Simulation summary

DFT-HSE06 gives tetragonal (P42/nmc) HfO2 co-doped with Gd on 12.5% and Ce on 6.25% of the cation sites, with compensating vacancies on 3.12% of the O sites (fully relaxed, single Hf26Gd4Ce2O62 SQS) (remark: not checked against measurements; the tetragonal cell is distorted, and is tetragonal only on average) a shortest axis of the pseudocubic unit cell of 5.130 Å, an intermediate pseudocubic lattice parameter of 5.143 Å and a max(a_pc, b_pc, c_pc) of 5.229 Å.

PBEsol ΔSCF on r2SCAN+rVV10 geometries predicts that a C atom (in a molecule with no bond to the surface; bonded to 2 H and 2 C; 0.9 Å below the adsorbate-free surface's top heavy atom) of intact adsorbed HexSH on amorphous SiO2 with a surface OH density of 4.1 nm⁻² (adsorbate coverage of 0.69 per nm²) (remark: its lab check passed, but had no case like this; one small patch, and a learned potential made the glass; the surface is metastable, as it has a lower form) has a C 1s core ionization energy (relative to the vacuum level of the surface with no adsorbate, calibrated using one experimental peak) of 290.02 eV.

RPBE//r2SCAN+rVV10 predicts that the etch step *GaCl2 + *N + HF(g) + HF(g) → *GaCl2-F + *N-H + HF(g) (HF splitting its H-F bond over GaCl2 and N, with a second HF as the proton's relay) on GaN(0001), with three Cl for every four top Ga atoms (1.05 nm² cell) (remark: not checked against measurements; other bonds change too; the polar slab has an unscreened field; the product isn't quite the equation's) has an energy of the separated products relative to the separated reactants of 1.51 eV and a reaction energy to the adsorbed products, referenced to the separated reactants, excluding desorption of 1.89 eV.

HSE06 (relaxed in HSE06) predicts that an O vacancy in amorphous InGaZnO4 of low density (4.75 g/cm³) (168-atom sample no. 6) (remark: a learned potential made the glass; not checked against measurements) has an effective long-range hopping barrier with the deepest site as energy zero, charge +2 of 1.79 eV.